Computed values

| Compound | System | Theory | Remark | Result |
|---|---|---|---|---|
| the aqueous cleavage of the Si-C bond of Si(OH)3-CH2SiH3 (a cluster model of SiC or SiCO) by acid hydrolysis with H3O⁺ | 3 further explicit waters, etchant at 1 mol/L, dissociative path | ωB97M-V/SMD//B3LYP-D4 | this method missed its lab check; probably too high, as the hydronium must stay beside the bond | electronic energy of the third intermediate relative to the separated reactants (with the bond broken and nothing in its place) 58.5 kJ/mol; electronic energy change from the isolated reactants to the product complex -106.8 kJ mol⁻¹ |
| HF-mediated Si–O bond hydrolysis in SiF3–OSiH3 (SiO2 cluster model) in water | 3 additional explicit H₂O, etchant at 1 mol L⁻¹, associative reaction path | ωB97M-V/SMD//B3LYP-D4 | this method missed its lab check | electronic energy of INT3 (adduct) relative to the separated reactants -29.0 kJ mol⁻¹; electronic energy of the fourth transition state (Si–O bond breaking) with respect to the isolated reactants -16.6 kJ mol⁻¹; electronic energy change from the isolated reactants to the product complex -34.1 kJ mol⁻¹ |
| the aqueous cleavage of the Si-N bond of Si(NH2)3-NHSi(CH3)3 (a cluster model of SiCN) by HF with H3O⁺ | 3 further explicit waters, etchant at 1 mol/L, its parts already together, associative path | ωB97M-V/SMD//B3LYP-D4 | this method missed its lab check | electronic energy of INT3 (adduct) relative to the separated reactants -250.4 kJ mol⁻¹; electronic energy ΔE of transition state 4 (H transfer) with respect to the free reactants -220.0 kJ mol⁻¹; E_rel of intermediate 4 (adduct, electronic energy, zero at isolated reactants) -234.4 kJ mol⁻¹; electronic energy of the fifth transition state relative to the separated reactants (H transfer) -206.0 kJ/mol; electronic energy change from the separated reactants to the fifth intermediate (an adduct) -235.6 kJ mol⁻¹; electronic energy of the sixth transition state relative to the separated reactants (Si-N breaks) -195.6 kJ/mol |
| H2F3⁻-induced splitting of SiF3-OSiH3 (SiO2 model cluster) at its Si–O bond under aqueous conditions | 3 additional explicit H₂O, etchant at 1 mol L⁻¹, associative reaction path | ωB97M-V/SMD//B3LYP-D4 | this method missed its lab check | electronic energy of INT3 (adduct) relative to the separated reactants -116.9 kJ mol⁻¹; electronic energy of the fourth transition state (Si–O bond breaking) with respect to the isolated reactants -87.3 kJ mol⁻¹; electronic energy change from the isolated reactants to the product complex -112.6 kJ mol⁻¹ |